{"compound": "amorphous oxide with a metal composition of In:Ga:Zn = 10:1:1", "system": "O atom (neighbours Zn at 2.00 Å (which has 4 O), In at 2.09 Å (4 O), In at 2.15 Å (4 O), In at 2.64 Å (6 O); 2.75 Å from the defect) at an O vacancy (charge +1; the missing O was bonded to 4 In; nearest metals In at 2.2 Å, In at 2.3 Å, In at 2.4 Å and In at 2.7 Å)", "method": "DFT (r2SCAN)", "remark": "not checked against measurements; a learned potential made the glass; it may ionize in a larger cell; this form is never the stable one in HSE06", "isotropic ¹⁷O hyperfine coupling [MHz]": -63.2, "principal ¹⁷O hyperfine value (smallest in size) [MHz]": -55.4, "principal ¹⁷O hyperfine value (middle in size) [MHz]": -56.4, "principal ¹⁷O hyperfine value (largest in size) [MHz]": -77.6}
{"compound": "Sn-for-Si substitution in a freestanding monolayer of WSi₂N₄", "method": "r²SCAN+rVV10 + SOC", "remark": "an unsure charge correction; such values missed their lab check", "transition level above valence band (-1/-2) [eV]": 1.51, "transition level below conduction band (-1/-2) [eV]": 0.72, "transition level relative to the vacuum level (-1/-2) [eV]": -3.71}
{"compound": "bare W(100)", "system": "one impact of a neutral 25 eV He atom, incident along the normal, on a line that passes 1.46 Å from W at the top and 1.59 Å from W at the top, slab at 0 K, depths below the host's highest atom, negative above it", "method": "r²SCAN molecular dynamics", "remark": "one trajectory, not a mean", "distance from the projectile to its nearest atom (at 97.1 fs) [Å]": 3.81}
{"compound": "ordered Hf₀.₅Zr₀.₅O₂", "space_group": "#7", "system": "Si substituting for Hf, polar orthorhombic phase, Hf and Zr in alternate (001) planes, charge +1, spin 1/2, about C1 symmetry, nucleus: Si with 4 O at 1.62 to 1.70 Å and 1 Zr at 2.94 Å, part of the defect, 3.3 Å from the atom with the most spin", "method": "hybrid DFT (HSE06)", "net spin on the atom (in its Voronoi cell) [electrons]": -0.001}
{"compound": "CH₃N(C)CH* dissociation into CH₃NC* and CH* on Rh(111)", "method": "rev-vdW-DF2", "remark": "not checked against measurements", "reaction energy (each species adsorbed separately) [eV]": -0.78}
{"compound": "neutral Cu atom interacting with a neutral Ta atom in vacuum", "system": "lowest state found, E(AB) − E(A) − E(B)", "method": "scalar-relativistic LDA", "remark": "not checked against measurements", "interaction energy (0.8 Å apart) [eV]": 404.8, "interaction energy (0.9 Å apart) [eV]": 235.7}
{"compound": "non-crystalline Ga₂O₃", "system": "Ga atom (bonded to 4 O; 3.61 Å from the defect) at interstitial H (charge +1; as a hydroxyl; nearest metals Ga at 2.4 Å, Ga at 2.5 Å, Ga at 2.5 Å, Ga at 2.7 Å and Ga at 2.8 Å)", "method": "DFT (r2SCAN)", "remark": "not checked against measurements; a learned potential made the glass; without the cell's charged background, about 0.2 eV higher per unit of positive charge; with the core hole its sign may differ", "initial-state Ga 1s binding-energy shift (relative to its element's mean in the defect-free film) [eV]": 0.32, "initial-state Ga 1s binding-energy shift (relative to the same atom without the defect) [eV]": 0.13}
{"compound": "gas-phase dissociation BCl3(NHMe2) → BCl3 + HNMe2", "method": "CCSD(T)//ωB97X-D3(BJ)", "remark": "not checked against measurements", "bond dissociation energy at 0 K [eV]": 1.44}
{"compound": "a 5-atom Sn cluster on Mo(110)", "system": "lowest heaped or upright form", "method": "r²SCAN+rVV10", "shortest Sn-Sn distance within the cluster [Å]": 2.93, "shortest distance to a surface Mo atom [Å]": 2.67, "net Bader charge on the cluster [e]": -0.35, "net Hirshfeld spin moment on the cluster [μB]": 0.0, "adhesion energy against the free cluster frozen in this shape (positive if bound) [eV]": 11.23}
{"compound": "freestanding HfO₂ membrane with (100) faces and 8 cation layers, derived from the tetragonal P42/nmc polymorph", "system": "orientation given for a 3.6 × 3.6 × 5.2 Å bulk cell, top and bottom each with 1 × (O exchanged for 2 F) per 37 Å²", "method": "r²SCAN+rVV10", "remark": "not checked against measurements; it may have no barrier to the lower form; only metastable", "polar displacement of the cations relative to the anions in the film's middle (in-plane magnitude) [Å]": 0.043, "polar displacement of the cations relative to the anions in the film's middle (out-of-plane magnitude) [Å]": 0.005}
{"compound": "CH3 adsorbed on Ir(111) precovered with 5.8 I per nm²", "system": "1.03 nm² cell", "method": "RPBE//rev-vdW-DF2", "remark": "the same calculation in rev-vdW-DF2 missed its lab check on clean surfaces", "adsorption energy (negative if bound) [eV]": -1.38, "change in adsorption energy from the clean surface (positive if weaker) [eV]": 0.31}
{"compound": "elemental silicon", "system": "Fe-B pair (Feᵢ–B_Si), charge 0, spin 3/2, about C3v symmetry, nucleus: Si with 1 B at 2.07 Å and 3 Si at 2.39 Å, 4.33 Å from the atom with the most spin", "method": "DD-PBE0 on HSE06 geometries", "net spin on the atom (in its Voronoi cell) [electrons]": 0.021}
{"compound": "the aqueous half-reaction [RuF(OH)2(H2O)3]⁺ + H⁺ + e⁻ ⇌ [RuF(OH)(H2O)4]⁺", "method": "ωB97M-V/C-PCM//B3LYP-D4 with no outer waters", "remark": "the same calculation in ωB97M-V/SMD missed its lab check", "standard reduction potential vs SHE [V]": 1.22}
{"compound": "α-SiO₂(0001) (quartz, bare siloxane termination + 1.4 adsorbed HCl per nm²)", "system": "1.44 nm^2 surface supercell", "method": "r²SCAN+rVV10", "remark": "a rebuilt layer, which a real surface needn't reach", "mean Bader charge (added H bonded to 1 O) [e]": 0.64, "mean H-O bond length (added H bonded to 1 O) [Å]": 0.972}
{"compound": "anatase TiO2 with 1 Ce for Ti in 16 formula units", "system": "stress-free, space group C2, the ideal anatase cell's axes a ≤ b, single domain at 0 K and fixed strain", "method": "r²SCAN+rVV10 with PBEsol's Born charges and ε∞", "remark": "this method missed its lab check; the cell is polar, so this may be a frozen ferroelectric's response", "lowest principal static permittivity": 30.3, "middle principal static permittivity": 73.9, "highest principal static permittivity": 79.9}
{"compound": "neutral C atom interacting with a neutral Au atom in vacuum", "system": "lowest state found, E(AB) − E(A) − E(B)", "method": "scalar-relativistic CCSD(T)", "remark": "not checked against measurements", "interaction energy (0.2 Å apart) [eV]": 7468.2, "interaction energy (0.25 Å apart) [eV]": 4609.8, "interaction energy (0.3 Å apart) [eV]": 3022.1, "interaction energy (0.35 Å apart) [eV]": 2039.7, "interaction energy (0.4 Å apart) [eV]": 1418.5, "interaction energy (0.45 Å apart) [eV]": 1017.4}
{"compound": "ruthenium monoaluminide", "space_group": "#221", "system": "Al antisite on the Ru site", "method": "LAK + defect scattering theory", "remark": "not checked against measurements", "residual resistivity in the dilute limit [μΩ cm per at.%]": 7.13}
{"compound": "gaseous SeMe(OtBu)", "method": "PBE0-D3(BJ)", "Se-C distance (centre to ligand) [Å]": 1.934, "Se-O distance (centre to ligand) [Å]": 1.798, "intrinsic atomic orbital charge on the central Se [e]": 0.41, "Bader charge on the central Se [e]": 0.57}
{"compound": "SiClBr₂ + Br⁻ channel of DEA to gaseous SiClBr₃", "method": "CCSD(T)//ωB97X-D3(BJ)", "remark": "not checked against measurements", "thermochemical threshold energy at 0 K [eV]": 0.54}
{"compound": "gaseous Rh(O2CH)⁺", "system": "cation of: (formato)rhodium", "method": "ωB97M-V//ωB97X-D3(BJ)", "ground-state spin multiplicity": 2}
{"compound": "an adlayer of atomic Mo on Mo/N-terminated β-Mo2N(001)", "system": "1.08 nm² cell", "method": "optB88-vdW//rev-vdW-DF2", "remark": "not checked against measurements; at best metastable in rev-vdW-DF2; lies above a mixture of thinner and denser layers in rev-vdW-DF2", "mean formation energy per adsorbate (11.1 per nm², against Mo(s)) [eV]": 0.84}
{"compound": "Cu", "space_group": "Fm-3m", "system": "W-S pair (W on Cu's site and S on Cu's site), 108-site supercell, 5.02 Å apart, on lattice sites 5.05 Å apart, sharing 1 host neighbour", "method": "DFT (r2SCAN)", "remark": "this method missed its lab check on indium's pairs in Cu and Ag; the interaction reaches far, so further shells and periodic images may matter", "binding energy (positive if they attract) [eV]": 0.115}
{"compound": "a-InGaZnO₄ at a low density of 5.24 g/cm³", "system": "O atom (bonded to 1 Ga and 2 Zn; 2.84 Å from the defect) at an O vacancy holding one H (charge -1; as H on metal; the missing O was bonded to 2 Ga and 1 Zn; nearest metals Ga at 2.0 Å, Ga at 2.2 Å, In at 2.6 Å, Zn at 2.6 Å and Ga at 3.3 Å)", "method": "LAK on r²SCAN geometries", "remark": "such values missed their lab check; a learned potential made the glass; it may ionize in a larger cell; metals trap two of the electrons, and in HSE06 such forms are almost never as stable as charge +1", "quadrupole coupling C_Q of ¹⁷O [MHz]": 4.38}
{"compound": "elemental tantalum", "space_group": "#229", "system": "Siᵢ migration", "method": "optB86b-vdW on r²SCAN geometries", "remark": "not checked against measurements; activation energies built on it missed their lab check", "migration barrier (in all three dimensions) [eV]": 0.44}